DFT results

La<sub>4</sub>O<sub>4</sub>S<sub>3</sub> (Amm2, #38) / r2SCAN shifted to the HSE06 gap / refractive index at 589 nm (along a) 2.64 / refractive index at 589 nm (along b) 2.26 / refractive index at 589 nm (along c) 2.19
MgZr2F10 (C2/c) / r2SCAN shifted to the HSE06 gap / refractive index at 589 nm (at 3° from a) 1.50 / refractive index at 589 nm (nearly perpendicular to the ab plane) 1.51 / refractive index at 589 nm (along b) 1.53
Y<sub>2</sub>GeS<sub>5</sub> (P2<sub>1</sub>/c, #14) / r2SCAN shifted to the HSE06 gap / refractive index at 589 nm (at 24° from c) 2.67 / refractive index at 589 nm (at 12° from a) 2.79 / refractive index at 589 nm (along b) 2.82
Pd<sub>3</sub>K<sub>2</sub>Te<sub>4</sub> (Fmmm, #69) / r2SCAN+rVV10 shifted to the HSE06 gap / refractive index at 589 nm (along a) 4.38 / refractive index at 589 nm (along b) 4.30 / refractive index at 589 nm (along c) 3.48
C<sub>10</sub>H<sub>7</sub>F<sub>3</sub>N<sub>2</sub>O<sub>2</sub> (P2<sub>1</sub>, #4) / r2SCAN+rVV10 shifted to the HSE06 gap / refractive index at 589 nm (nearly perpendicular to the bc plane) 1.51 / refractive index at 589 nm (at 4° from c) 1.68 / refractive index at 589 nm (along b) 1.81
Rb3TiF7 (P4/mbm) / r2SCAN shifted to the HSE06 gap / refractive index at 589 nm (across c) 1.50 / refractive index at 589 nm (along c) 1.51
Pt<sub>3</sub>Mg<sub>2</sub>O<sub>8</sub> (C2/m, #12) / r2SCAN shifted to the HSE06 gap / refractive index at 589 nm (nearly perpendicular to the bc plane) 2.24 / refractive index at 589 nm (along b) 2.45 / refractive index at 589 nm (at 4° from c) 2.52
Tl4Sm3ErS8 (R-3m) / r2SCAN+rVV10 shifted to the HSE06 gap / refractive index at 589 nm (across c) 2.75 / refractive index at 589 nm (along c) 2.82
CsK2LiCl4 (Cmcm) / r2SCAN+rVV10 shifted to the HSE06 gap / refractive index at 589 nm (along a) 1.59 / refractive index at 589 nm (along b) 1.59 / refractive index at 589 nm (along c) 1.58
MnPO<sub>4</sub> (C2/c, #15) / r2SCAN+U shifted to the HSE06 gap / refractive index at 589 nm (nearly perpendicular to the ab plane) 1.68 / refractive index at 589 nm (at 7° from a) 1.88 / refractive index at 589 nm (along b) 1.88 [expt.: MnPO4 (purpurite, Pnma): refractive index = 1.92 (single crystal, at 589 nm, greatest principal value)]
ordered TiPdSn<sub>0.5</sub>Ge<sub>0.5</sub> (Pm, #6) / r2SCAN shifted to the HSE06 gap / refractive index at 589 nm (at 32° from c) 5.69 / refractive index at 589 nm (at 13° from a) 5.84 / refractive index at 589 nm (along b) 5.92
TiLiCsSe<sub>3</sub> (Cmcm, #63) / r2SCAN+rVV10 shifted to the HSE06 gap / refractive index at 589 nm (along a) 2.93 / refractive index at 589 nm (along b) 2.80 / refractive index at 589 nm (along c) 4.27
Ba<sub>2</sub>SiSe<sub>2</sub>S<sub>2</sub> (P2<sub>1</sub>/m, #11) / r2SCAN+rVV10 shifted to the HSE06 gap / refractive index at 589 nm (along b) 2.29 / refractive index at 589 nm (nearly perpendicular to the bc plane) 2.31 / refractive index at 589 nm (at 10° from c) 2.38
TiO<sub>7</sub>I<sub>2</sub> (Cmc2<sub>1</sub>, #36) / r2SCAN+rVV10 shifted to the HSE06 gap / refractive index at 589 nm (along a) 2.10 / refractive index at 589 nm (along b) 2.19 / refractive index at 589 nm (along c) 2.33
HfRb<sub>2</sub>Se<sub>3</sub> (Cmcm, #63) / r2SCAN+rVV10 shifted to the HSE06 gap / refractive index at 589 nm (along a) 2.22 / refractive index at 589 nm (along b) 2.26 / refractive index at 589 nm (along c) 2.73
HfNpBa<sub>2</sub>O<sub>6</sub> (C2/m, #12) / r2SCAN shifted to the HSE06 gap / refractive index at 589 nm (nearly perpendicular to the bc plane) 2.02 / refractive index at 589 nm (at 4° from b) 2.02 / refractive index at 589 nm (along c) 2.03